DFT results

Q: What does r²SCAN+rVV10 with dielectric-dependent hybrid r²SCAN band edges give for ZnSnSb₂(110) covered by InGaSb₂(100) [zincblende (110)] (remark: not checked against measurements)?
A: The valence band lineup (InGaSb₂ measured from ZnSnSb₂) is 0.03 eV and the conduction band lineup (InGaSb₂ measured from ZnSnSb₂) is -0.24 eV.

Task: estimate the r²SCAN+rVV10 with HSE06 band edges result for Ni₃Sn₄(201̄)/SnS(100) (remark: this method failed a lab check: a barrier's change between two metals on one substrate).
Answer: n-type Schottky barrier height 0.75 eV and p-type Schottky barrier height 0.48 eV

Q: What does r²SCAN+rVV10 with HSE06 band edges give for the Sn(100)/ML MoSSe (S side down) junction (remark: this method failed a lab check: a barrier's change between two contacts, against spectra)?
A: The n-type Schottky barrier height is 0.367 eV and the p-type Schottky barrier height is 1.58 eV.

Task: estimate the r²SCAN+rVV10 result for orthorhombic BaTiO₃(010) with a PtSn(101̄0) overlayer (remark: this method failed a lab check: work of separation).
Answer: interfacial work of separation 0.97 J m⁻²